a Σ27(115) grain boundary in Cu with S for its roomy atom by r²SCAN (our DFT code, on a learned potential's structure, mesh ang: 32) → segregation energy per defect -0.38 eV, boundary energy 0.43 J/m²
Σ17(410) copper grain boundary with oxygen replacing the host atom at the roomy site by HSE06 (our DFT code, on a learned potential's structure, mesh ang: 32) → segregation energy per defect -0.77 eV
S-doped Mo Σ5(310) grain boundary (substitution at the loose site) by PET-MAD (a learned potential) → segregation energy per defect -2.17 eV, excess volume 0.990 Å
Σ13(320) molybdenum grain boundary containing one vacancy at the spacious site and another at the compressed site by r²SCAN (our DFT code, on a learned potential's structure, grain ang: 14, mesh ang: 32) → segregation energy per defect -1.85 eV, boundary energy 3.048 J/m²
Ru (10-14) GB (form 2) + tight-site vacancy by PET-MAD (a learned potential, grain ang: 16, relaxed ang: 11) → segregation energy per defect -1.68 eV, boundary energy 1.899 J/m², excess volume 0.284 Å
Ru (10-11) grain boundary with O at interstitial site 2 by HSE06 (our DFT code, on a learned potential's structure, coarse mesh) → segregation energy per defect -1.29 eV, boundary energy -0.95 J/m²
a (10-13) grain boundary in Ru with C for its roomy atom by PET-MAD (a learned potential, grain ang: 20, relaxed ang: 14) → segregation energy per defect 1.65 eV, boundary energy 1.82 J/m², excess volume 0.929 Å
Mo Σ13(510) GB with interstitial C at site 1 by LDA (VASP, on a learned potential's structure, mesh ang: 32) → segregation energy per defect -2.44 eV
Ru (10-13) grain boundary with S at interstitial site 1 by PET-MAD (a learned potential, grain ang: 18, relaxed ang: 13) → segregation energy per defect -0.28 eV, excess volume 0.467 Å
(100) twist grain boundary (Σ = 5) in copper with one vacancy each on the large-volume and small-volume sites by r2SCAN → segregation energy per defect -0.512 eV, boundary energy 1.49 J/m², excess volume 0.635 Å, specific resistance 0.223 fΩ m²